triclinic W2MoO7 (P1)
functional: r²SCAN+U+rVV10
heat of formation: -2.01 eV per atom

tetragonal Rh2VGe (I4/mmm)
functional: DFT-r2SCAN
heat of formation: -0.54 eV per atom